Calculated properties

With r²SCAN, we obtain for As substituting for Nb in Nb2AlC MAX phase [P63/mmc] (1 in 16) a unit-cell parameter a of 3.109 angstrom, a unit-cell parameter c of 14.10 angstrom, an avg. dopant–NN distance (3 neighbors) of 2.474 angstrom and a volume change per atom of 1.358 %.

With r²SCAN, we obtain for Pd substituting for W in tetragonal WO3 [P4/ncc] (1 in 8) a unit-cell parameter a of 5.209 angstrom, a unit-cell parameter c of 7.898 angstrom, an avg. dopant–NN distance (5 neighbors) of 1.915 angstrom and a volume change per atom of -1.036 %.

With r²SCAN, we obtain for a vanadium-on-manganese substitution (site 1 of 2) in monoclinic CMn2ScSi2Y [Cm] (on 1 of 8 sublattice sites) a unit-cell parameter a of 10.47 angstrom, a length of lattice vector b of 3.734 angstrom, a unit-cell parameter c of 6.792 angstrom, an average distance from the dopant atom to the nearest neighboring atom of 1.882 angstrom and a volume change per atom of 1.248 %.

Calculations on Sc substituting for Sn in Sr2SnO4 [Cmce] (16.7% Sc) with r²SCAN yield a unit-cell parameter a of 5.717 angstrom, a length of lattice vector b of 12.55 angstrom, a unit-cell parameter c of 5.806 angstrom, an avg. dopant–NN distance (6 neighbors) of 2.075 angstrom and a volume change per atom of 0.100 %.

With r²SCAN, we obtain for the point defect Ni_{Cu} in cubic AlCu4Hf [F-43m] (on 1 of 16 sublattice sites) a unit-cell parameter a of 6.869 angstrom, an avg. dopant–NN distance (6 neighbors) of 2.436 angstrom and a volume change per atom of -0.523 %.

With r²SCAN, we obtain for the point defect Nb_{Al} (11-fold site) in trigonal Al3Cu2 [P-3m1] (on 1 of 18 sublattice sites) a unit-cell parameter a of 4.122 angstrom, a unit-cell parameter c of 5.013 angstrom, an avg. dopant–NN distance (11 neighbors) of 2.746 angstrom and a volume change per atom of 1.404 %.

Calculations on trigonal Ba3BiSn8 [P3m1] with r²SCAN yield a unit-cell parameter a of 6.475 angstrom and a unit-cell parameter c of 10.87 angstrom.

With r²SCAN, we obtain for Sn substituting for Si in Cu2CdSiSe4 [Pmn21] (1 in 4) a unit-cell parameter a of 8.071 angstrom, a length of lattice vector b of 6.877 angstrom, a unit-cell parameter c of 6.614 angstrom, an avg. dopant–NN distance (4 neighbors) of 2.555 angstrom and a volume change per atom of 2.374 %.

Calculations on tetragonal ordered Ga0.2Al0.8N [I4/m] with r²SCAN yield a unit-cell parameter a of 6.449 angstrom and a unit-cell parameter c of 4.074 angstrom.

Calculations on the point defect Mg_{Sn} in chalcopyrite cadmium tin arsenide (on 1 of 8 sublattice sites) with r²SCAN yield a unit-cell parameter a of 6.097 angstrom, a unit-cell parameter c of 12.14 angstrom, an avg. dopant–NN distance (4 neighbors) of 2.604 angstrom and a volume change per atom of -0.638 %.

With r²SCAN, we obtain for monoclinic Mo4Si3Ta [C2/c] a unit-cell parameter a of 10.88 angstrom, a length of lattice vector b of 9.670 angstrom and a unit-cell parameter c of 4.981 angstrom.

Calculations on the point defect Zr_{Pb} (6-fold site) in minium (red lead) (on 1 of 12 sublattice sites) with HSE yield a unit-cell parameter a of 8.943 angstrom, a unit-cell parameter c of 6.567 angstrom, an avg. dopant–NN distance (6 neighbors) of 2.114 angstrom and a volume change per atom of -0.688 %.